Simulation summary

Formula, Case, Method, Remark, "Energy change from the bare film (per pair of charges put on the faces, taking up HF and NH3 and giving off H2O, negative if favorable) [eV]"
a free-standing (001) film of 6 cation layers cut from polar orthorhombic (Pca21) Hf0.5Zr0.5O2, "polar axis c, Hf and Zr in alternate planes, with 1 × (O replaced by N on the positive face and O replaced by F on the negative face) per 26 Å² cell", r2SCAN+rVV10, "not checked against measurements; rough, as the bare film leaves this phase", 2.080